DFT results

Task: estimate the r²SCAN + transition-state theory with a kT/h prefactor result for a Si dangling bond (backed by two O and one Si) near the interface of SiO2 on Si(110) (1.4 Å into the amorphous SiO2 from interface 1, total charge 0, reaction: Si-H + HCl → Si-Cl + H2) (remark: one path at one site in one model; not checked against measurements).
Answer: lg(kf/s⁻¹), ZPE-corrected, at 125 °C -2.3 and lg(kf/s⁻¹), ZPE-corrected, at 400 °C 4.1